Within MACE-MPA-0 (machine-learned potential), Pb3HgSeTe3 (Amm2) is found to have a lowest q = 0 optical phonon frequency ν_opt (minus sign if imaginary) of 23.13 cm^-1. Ni2MnFe (P4/mmm) was studied in MEAM (force field) (remark: doubtful: it relaxed to a cell whose proportions differ from the given one's by over 8%), where its lowest q = 0 optical phonon frequency ν_opt (minus sign if imaginary) equals 99.21 cm^-1. Within MACE-MPA-0 (machine-learned potential), CoCu2 (Fm-3m) is found to have a lowest q = 0 optical phonon frequency ν_opt (minus sign if imaginary) of 152.1 cm^-1. CrMnTe₂ (P4/mmm) was studied in PBE, where its lowest q = 0 optical phonon frequency ν_opt (minus sign if imaginary) equals 46.17 cm^-1.